GGA-PBE run on ScZnSi (P63/mmc) finished: crystal density = 4.59 g cm⁻³, decomposition energy ΔE_d (compound minus competing phases) = 30 meV atom⁻¹, cohesive energy (E_coh) = 3.79 eV per atom, density of states at the Fermi level = 0.41 per eV per atom
PBEsol, from the optical spectrum run on NbMoSi4 (F222), wavelength: 1550, thickness: 10 finished: plasma frequency ω_p of the free electrons = 2.88 eV
HSE run on RbBaAs (P63/mmc) finished: theoretical VBM–CBM gap = 1.16 eV
GGA-PBEsol run on rock-salt LuSe (Fm-3m) finished: Allen–Dynes logarithmic average frequency = 7.2 meV, London penetration depth λ_L in the clean limit = 41 nm, intrinsic coherence length ξ_0 = 123 nm, superconducting gap anisotropy on the Fermi surface = 69 %, λ⟨ω²⟩ = 96 meV²
PET-MAD, harmonic (on a structure that the potential relaxed and DFT didn't) run on TcP2 (Pnnm) finished: minimum optical mode frequency at Γ from a machine-learning force field (MLFF, imaginary modes negative) = 133 cm^-1, ML-potential frequency of the top Gamma-point phonon excluding the LO shift = 404 cm^-1, MLIP-predicted frequency of the softest cell-doubling mode (negative for an unstable mode) = 98 cm^-1, frequency of the most unstable phonon mode with a machine-learned interatomic potential (negative, or 0 if all modes are stable) = 0 cm^-1, highest phonon frequency from a machine-learned interatomic potential = 404 cm^-1, first moment of the normalised phonon DOS from a machine-learned potential = 247 cm^-1
r²SCAN run on Na3BaSrN (P-3m1) finished: ΔE_f = -0.32 eV per atom
r2SCAN, averaged at 300 K run on MgMn3S4 (Pm-3m) finished: average effective mass of holes = 0.55 mₑ
r2SCAN+rVV10 run on LaMgAsI2 (P2/m) finished: theoretical direct band gap = 1.21 eV